| Formula | Symmetry | System | Functional | Remark | Result |
|---|---|---|---|---|---|
| Mo(100) slab, initially bare, with H surface coverage of 5.1 atoms per square nanometre | - | reaction H(g) → H(surface), surface unit cell of 0.79 nm² | r2SCAN+rVV10 | this method missed its lab check; a rebuilt layer, which a real surface needn't reach; r2SCAN+rVV10's magnetism here may be an artefact | mean energy change of the reaction on going from zero to this coverage -3.07 eV |
| vapor-phase ligand metathesis of SiHCl3 with Ga(CH3)3 giving SiHCl2CH3 and Ga(CH3)2Cl | - | - | r2SCAN-D4//ωB97X-D3(BJ) | not checked against measurements | ΔH_rxn at 298 K -73.4 kJ/mol |
| gas-phase abstraction from Ga(C2H5)3 by atomic bromine to form Ga(C2H4)(C2H5)2 and HBr | - | - | r2SCAN-D4//ωB97X-D3(BJ) | the same calculation in ωB97M-V missed its lab check on activation energies; the saddle lies below the separated products | ΔH‡(298 K) relative to separated reactants on the doublet surface -26.8 kJ/mol |
| zinc blende GaP | F-43m | Ti_{Ga}, charge +1, atom: Ga with 4 P at 2.35 to 2.39 Å, 3.9 Å from the defect | PBEsol ΔSCF on r2SCAN geometries | such values missed their lab check, which had only other elements; one k-point can split like atoms by about 0.3 eV | Ga 2p BE shift vs. pristine crystal 0.29 eV |